DFT results

| Formula | Space group | System | Method | Result |
|---|---|---|---|---|
| 6H-BaFeO$_{3}$ | - | Ge-on-Fe substitution ($\mathrm{Ge_{Fe}}$) (site 1 of 2), 1 in 6 | PBEsol | density of states within about 0.4 eV of the Fermi energy 0.336 states/eV per atom; spin polarisation in the vicinity of the Fermi level -77.43 %; net spin magnetic moment per cell 14 Bohr magnetons; largest atomic spin magnetic moment 3.382 Bohr magnetons |
| Cu$_{3}$SbS$_{4}$ | Pmn2$_{1}$ | Na-on-Sb substitution ($\mathrm{Na_{Sb}}$), 1 in 4 | optB88-vdW | density of states within about 0.4 eV of the Fermi energy 0.514 states/eV per atom |
| SrAg$_{2}$Si$_{2}$ | I4/mmm | neutral Si-site vacancy ($\mathrm{V_{Si}}$), 25-atom cell | LDA | density of states within about 0.4 eV of the Fermi energy 0.353 states/eV per atom |
| h-TiAl$_{2}$ | - | Pt-on-Al substitution ($\mathrm{Pt_{Al}}$) (site 1 of 3), 1 in 24 | r²SCAN+SOC | density of states within about 0.4 eV of the Fermi energy 0.461 states/eV per atom |
| Ru$_{8}$PtRh$_{3}$ | C2 | far pair | r²SCAN+SOC | density of states within about 0.4 eV of the Fermi energy 1.001 states/eV per atom |
| Si4GeSn3 | Cmm2 | neutral Sn vacancy (next to 2 Si and 2 Sn), 32-atom cell | mBEEF | density of states within about 0.4 eV of the Fermi energy 0.207 states/eV per atom |
| Cu$_{7}$Sn | Fm$\bar{3}$m | Bi-on-Sn substitution ($\mathrm{Bi_{Sn}}$), 1 in 4 | r²SCAN-L | density of states within about 0.4 eV of the Fermi energy 0.304 states/eV per atom |
| AlB2-type MgB2 | P6/mmm | Bi substituting for Mg, 1 in 8 | r2SCAN | density of states within about 0.4 eV of the Fermi energy 0.201 states/eV per atom |